First-principles data

When SrMn2Sn2 (I4/mmm) is calculated with DFT (r2SCAN), the softest optical mode frequency at q = 0 (negative if unstable) is 36.11 cm⁻¹.

When Cs2GeCl2I2 (I4/mmm) is calculated with PET-OMAD-S (machine-learned potential), the softest optical mode frequency at q = 0 (negative if unstable) is -119.0 cm⁻¹.

When SrGa2Te4 (Cccm) is calculated with PET-OMat-S (machine-learned potential), the softest optical mode frequency at q = 0 (negative if unstable) is 30.26 cm⁻¹.

We ran DFT-LDA on orthorhombic GeS (Pnma) (+1.6% [001] uniaxial strain) (remark: doubtful: it relaxed to a cell whose proportions differ from the given one's by over 8%) and found that its softest optical mode frequency at q = 0 (negative if unstable) is 55.04 cm⁻¹.

We ran DFT (PBEsol) on KSrHgSb (F-43m) and found that its softest optical mode frequency at q = 0 (negative if unstable) is 46.97 cm⁻¹ and its optical anisotropy Δn (ne − no) is 0.000.

We ran DFT (PBEsol) on LaCuAl2Ga (I4mm) and found that its softest optical mode frequency at q = 0 (negative if unstable) is 108.7 cm⁻¹.

When Mg2GeO4 (Fddd) is calculated with PET-OMat-S (machine-learned potential), the softest optical mode frequency at q = 0 (negative if unstable) is -56.17 cm⁻¹.

When ZnO (P42/mmc) is calculated with hybrid DFT (HSE06), the softest optical mode frequency at q = 0 (negative if unstable) is -36.79 cm⁻¹.

We ran hybrid DFT (HSE06) on Mn6SiGe2 (P-62m) (remark: doubtful) and found that its softest optical mode frequency at q = 0 (negative if unstable) is 124.1 cm⁻¹.

We ran DFT (r2SCAN) on Mg2STe (P3m1) (+0.75% (0001) biaxial strain) and found that its softest optical mode frequency at q = 0 (negative if unstable) is 68.00 cm⁻¹.

We ran DFT (PBEsol) on YInS3 (Pnma) and found that its softest optical mode frequency at q = 0 (negative if unstable) is -52.66 cm⁻¹, its mean clamped-ion dielectric constant is 8.598 and its direction-averaged n(0) is 2.932.

We ran SevenNet-0 (machine-learned potential) on TiMo2RuN2 (Imm2) and found that its softest optical mode frequency at q = 0 (negative if unstable) is 52.93 cm⁻¹.